Ga_Si defect near the interface between amorphous SiO2 and the amorphous InGaZnO4 beneath it, 1.0 Å into the amorphous SiO2 from interface 2, at a site bonded to 4 O, Fermi level at the VBM of amorphous InGaZnO4, against α-Ga and Si
functional: HSE06 hybrid DFT
remark: one site in one model; a hybrid's energy for a metal is a doubtful reference; not checked against measurements
formation energy for a defect charge of +1: 3.62 eV
formation energy for a defect charge of 0: 5.20 eV
formation energy for a defect charge of -1: 5.84 eV

self-trapped holes (a peroxide at charge +2) in amorphous Ga-Zn oxide (Ga:Zn = 2:1), on atoms within a few Å of an O site at the top of the valence band, originally bonded to Ga at 1.82 Å, Zn at 1.85 Å, Zn at 1.91 Å, Fermi level at the conduction band minimum, against the perfect film
functional: DD-PBE0
remark: a learned potential made the glass; not checked against measurements, and a related check on crystals missed; one site in one model
energy of formation for charge state +2: 5.93 eV

CH3O on Br-precovered Mo(321) (6.3 Br/nm²), 1.11 nm² cell
functional: optB88-vdW//rev-vdW-DF2
remark: the same calculation in rev-vdW-DF2 missed its lab check on clean surfaces
formation energy referenced to gas-phase CH4, H2O and H2: -0.41 eV
ΔE_ads relative to the clean surface (positive = weaker adsorption): 0.51 eV

interstitial H near the interface of HfO2 on Ge(001), 0.1 Å into the Ge from interface 2, the lower (001) face of Ge against HfO2, bonded to 1 O at charge +1, bonded to 1 O at charge -1, Fermi level at the VBM of Ge, against H2 molecules
functional: HISS
remark: one site in one model; includes a wider rearrangement of the stack; the H stays a proton, with its electrons on the stack's own atoms; not checked against measurements
formation energy for a defect charge of 0: 0.34 eV
formation energy for a defect charge of -1: 0.96 eV

interstitial H in the SiO2/Ge(001) interface region, 1.0 Å into the amorphous SiO2 from interface 2, bonded to 1 O at charge +1, bonded to 1 O at charge -1, Fermi level at the VBM of Ge, against H2 molecules
functional: r2SCAN meta-GGA
remark: one site in one model; the H stays a proton, with its electrons on the stack's own atoms; not checked against measurements
formation energy for a defect charge of 0: 0.65 eV

HCO adsorbed on silicon-terminated Mo3Si(110) after deposition of 17.7 at./nm² of silicon, 1.35 nm² cell
functional: rev-vdW-DF2
remark: this method missed its lab check on clean surfaces; the surface itself rearranges; the search may have missed a lower arrangement of the layer
formation energy referenced to gas-phase CH4, H2O and H2: 1.25 eV
ΔE_ads relative to the clean surface (positive = weaker adsorption): -0.25 eV

Si on C's site near the interface of nitrided SiO2 on the polar faces of 4H-SiC, 0.4 Å into the 4H-SiC from interface 2, the C face, (000-1), of 4H-SiC against nitrided SiO2, at a site bonded to 1 O + 3 Si, Fermi level at the VBM of 4H-SiC, against Si and graphite
functional: HISS
remark: one site in one model; not checked against measurements
formation energy for a defect charge of +1: -0.14 eV
formation energy for a defect charge of 0: 0.06 eV

SiH3SiHSiH3 adsorbed on Si-terminated NbSi2(10-12) precovered with 7.8 CH3O per nm², 1.53 nm² cell
functional: optB88-vdW//rev-vdW-DF2
remark: the same calculation in rev-vdW-DF2 missed its lab check on clean surfaces; the surface itself rearranges; the layer rearranges into a higher form than its reference, and a lower one may exist
formation energy (reference species: SiH4(g), H2(g)): 0.89 eV